AFQMC predicts that RbCN [Pmmn] has an atomization energy per atom of 4.811 eV atom⁻¹.
HSE gives the Li-Zr-Cu compound LiZrCu4 [F-43m] a density of states within about 0.2 eV of the Fermi energy of 0.400 states/eV per atom.
r²SCAN predicts that Ga2InP2As [Pmm2] has a V/N of 22.8 Å³ per atom.
CHGNet 0.3.0 (machine-learned potential) gives magnesium nickel oxide (MgNi3O4) [Pm-3n] a V/N of 10.1 Å³ per atom.
GGA-PBEsol gives Mn3Rh [P-4m2] a V/N of 11.8 Å³ per atom.
r²SCAN gives zirconium tantalum silicide (ZrTa5Si4) [P4/m] a V/N of 16.1 Å³ per atom.
MACE-MPA-0 (machine-learned potential) predicts that USn [Pm-3m] has a V/N of 26.0 Å³ per atom.
WC predicts that TiInF6 [R-3] has a density of states within about 0.2 eV of the Fermi energy of 0.654 states/eV per atom, a spin polarisation in the vicinity of the Fermi level of 96.92 % and a largest local magnetic moment (spin contribution) of 0.622 μ_B.
TM gives dieuropium trioxide (Eu2O3) [P-3m1] (at the lattice parameters of Lu2O3) a density of states within about 0.2 eV of the Fermi energy of 1.247 states/eV per atom, a spin polarisation in the vicinity of the Fermi level of 100 % and a largest local magnetic moment (spin contribution) of 5.933 μ_B.
r²SCAN gives rhodium rhenium arsenide (Rh3ReAs4) [Pm] a crystallographic density D_x of 10.53 g/cm^3, a mean nearest-neighbour distance of 2.447 Å, an a of 5.685 Å, a lattice constant b of 3.527 Å, a c of 6.252 Å and a ∠(a, c) of the conventional cell of 90.65 °.
r²SCAN gives the La-Ni-Ru-Al compound LaNiRuAl2 [P4/nmm] a ΔE_f of -0.54 eV atom⁻¹.
r²SCAN gives hafnium gallium nitride (Hf5Ga2N3) [R-3m] a crystallographic density D_x of 12.30 g/cm^3, a mean nearest-neighbour distance of 2.365 Å, an a of 3.180 Å, a c of 49.67 Å and a ⟨d_NN⟩ (Ga site, 12-fold coordination) of 3.023 Å.
PET-OMat-S (machine-learned potential) predicts that Ti3Mo2C2N3 [R3m] (under an applied pressure of 16 GPa) has a V/N of 9.5 Å³ per atom.
GGA-PBEsol gives cesium sodium hafnium selenide (Cs2Na2HfSe4) [C222] (at the lattice parameters of Cs2Ag2HfSe4) a m_h* (harmonic average over directions) of 1.131 m_e.
HSE gives Sr2MnN2O8 [C2/m] a largest local magnetic moment (spin contribution) of 4.561 μ_B.
HSE predicts that strontium chromium oxide (SrCrO2) [P4/mmm] (remark: not the ground state) has a net magnetization of 1.00 μ_B/atom.
HSE predicts that Rb2TeCl4Br2 [I4/mmm] (+0.8% uniaxial deformation along [110]) has a V/N of 33.6 Å³ per atom.
GGA-PBEsol predicts that TaSiC2 [P3m1] (+1.6% biaxial strain in the (0001) plane, other dimensions held) has a density of states within about 0.4 eV of the Fermi energy of 0.329 states/eV per atom, an E_strain of 9.282 meV atom⁻¹ and a direction-averaged in-plane stress σ_ip (positive for tension) of 7.501 GPa.
HSE predicts that vanadium(II) selenide (VSe) [P6_3/mmc] (under biaxial strain of -2.4% in the (10-10) plane) (remark: not the ground state) has a net magnetization of 1.50 μ_B/atom.
SevenNet-0 (machine-learned potential) gives TiFeCoSi [P4222] an aggregate shear-wave velocity V_S of 2.976 km s⁻¹ and a θ_D from elastic constants of 440.5 K.
GGA-PBEsol gives the Co-Ni-In compound Co3NiIn12 [Amm2] (under an applied pressure of 3 GPa) a density of states within about 0.4 eV of the Fermi energy of 0.420 states/eV per atom.
DFT-LDA predicts that PbSiP2 [I-42d] (remark: doubtful: the gap is so narrow that the bands may be crossed or inverted) has a calculated bandgap of 0.03 eV.
r²SCAN-L gives the Nb-Pt-Pd compound Nb2PtPd3 [Pmm2] (under biaxial strain of +0.75% in the (100) plane) a density of states within about 0.2 eV of the Fermi energy of 0.624 states/eV per atom.
CHGNet 0.3.0 (machine-learned potential) predicts that C14 TiCr2 [P6_3/mmc] (under biaxial strain of -1.5% in the (10-10) plane) has an E_strain of 3.478 meV atom⁻¹ and a direction-averaged in-plane stress σ_ip (positive for tension) of -2.728 GPa.